Computed values

We ran r2SCAN meta-GGA on La4AgGa12 (space group Im-3m) and found that its nearest neighbours (Ag–Ga) is 2.80 Å, its nearest neighbours (Ga–Ga) is 2.80 Å and its nearest neighbours (La–Ga) is 3.17 Å.